WC run on titanium niobium silicide (TiNb2Si6) (C222, #21) finished: density of states within about 0.2 eV of the Fermi level = 0.260 states/eV per atom
AM05 run on AuCd-type PtNb, [010]–[001] shear strain: +3.6% finished: density of states within about 0.2 eV of the Fermi level = 0.874 states/eV per atom, mean Fermi velocity = 3.928 10⁵ m/s
rev-vdW-DF2 run on LaPdP (P-6m2) finished: density of states within about 0.2 eV of the Fermi level = 0.303 states/eV per atom, mean Fermi velocity = 3.375 10⁵ m/s
BLYP run on LaIrNi intermetallic (P-6m2, #187) (remark: doubtful: the average over energy may be far from the value at the Fermi level itself, and can even change the other way) finished: density of states within about 0.2 eV of the Fermi level = 0.644 states/eV per atom
r²SCAN+rVV10 run on Mo2Co2PtNi (P4/mmm) finished: density of states within about 0.2 eV of the Fermi level = 0.844 states/eV per atom
HISS run on ruthenium palladium silicide (Ru5PdSi4) (P4/mmm, #123), lattice parameters set to Ru5GeSi4 values finished: density of states within about 0.2 eV of the Fermi level = 0.415 states/eV per atom
DFT (r2SCAN) run on A15 AuTa3 (Pm-3n, #223), (001) plane strained biaxially by -0.5% finished: density of states within about 0.2 eV of the Fermi level = 1.386 states/eV per atom, energy relative to the unstrained cell = 1.284 meV/atom, mean in-plane stress, positive in tension = -2.329 GPa
DFT (PBEsol) run on Ba2SrInC (P4/mmm), on the lattice of Ba2SrInO finished: density of states within about 0.2 eV of the Fermi level = 1.523 states/eV per atom, Drude plasma energy (mean over directions) = 4.499 eV, Drude plasma energy (in the basal plane) = 4.592 eV, Drude plasma energy (along c) = 4.308 eV, resistivity times mean free path, ρλ (mean over directions) = 10.29 10⁻¹⁶ Ω m², resistivity times mean free path, ρλ (in the basal plane) = 10.14 10⁻¹⁶ Ω m²
mBEEF run on Hf2Mn3Ga intermetallic (R-3m, #166) finished: density of states within about 0.2 eV of the Fermi level = 0.816 states/eV per atom
DFT (r2SCAN) run on Hf2NiAl3 intermetallic (R-3m, #166) finished: density of states within about 0.2 eV of the Fermi level = 0.726 states/eV per atom
r²SCAN+rVV10 run on Sc4HfCu intermetallic (P4/mmm, #123), lattice parameters set to Sc4HfAg values finished: density of states within about 0.2 eV of the Fermi level = 1.097 states/eV per atom
AM05 run on Ir3Pb2Al (P4/mmm) finished: density of states within about 0.2 eV of the Fermi level = 0.455 states/eV per atom